According to PBE+D3(BJ), a sheet of Bi2Te3 (R-3m) (3 layers) has an electron affinity of 4.45 eV. In the lab, Bi2Te3 (R-3m) shows an electron affinity of 5.2 eV. At the MACE-MPA-0 (machine-learned potential) level, monoclinic AlCo8Nb3 (C2/m) shows a bulk modulus of 220 GPa. According to PET-MAD-S 1.6 (machine-learned potential), the (0001) surface of trigonal Te (P3121) (slab thickness = 10.0 Å) has a surface energy of 0.43 J/m2. According to r2SCAN, a 2D sheet of CdI2-type FeBr2 (1 monolayer) has a density of states within about 0.2 eV of the Fermi level of 0.816 states/eV per atom, a spin polarisation near the Fermi level of -100 % and a largest spin moment on one atom of 3.578 μB. According to r2SCAN, Hf2ZrTiWN5 (Imm2) has a calculated band gap of 0.00 eV. According to WC, a 2D sheet of rhombohedral CdCl2 (R-3m) (2-layer stack) has an ionization energy of 7.96 eV. According to PBEsol, monoclinic MoW2Si6 (C2/m) has a lattice constant a of 8.455 Å, a lattice constant b of 3.205 Å, a lattice constant c of 9.607 Å, a density of 8.714 g/cm³, a mean distance to the nearest neighbour of 2.592 Å and a β of the conventional cell of 112.3 °. According to PBEsol, a gold dopant on a platinum site (AuPt) in cubic AlPtMo6 (Pm-3) (substitution level 1/4) has a density of states within about 0.4 eV of the Fermi level of 0.642 states/eV per atom. According to HSE06, the (10-10) surface of trigonal GaAl5N6 (P31m) (slab thickness = 4.7 Å) has an ionization energy of 6.11 eV. At the PBEsol level, the (0001) surface of rhombohedral Fe6LiGe4 (R-3m) (slab thickness = 19.2 Å) shows a mean distance to the nearest neighbour of 2.428 Å, a distance between the film's outermost nuclei of 17.85 Å and a shortest distance between two atoms of 2.408 Å. At the PBE level, the (111) surface of L12 Cu3Al (slab thickness = 4.3 Å) shows an electron affinity of 4.68 eV. According to LDA, a gallium dopant on a germanium site (GaGe) in cubic GeSi7 (P-43m) (12.5% Ga-doped) has a calculated widest gap near the Fermi level of 0.285 eV and a calculated gap between filled and empty levels of 0.000 eV.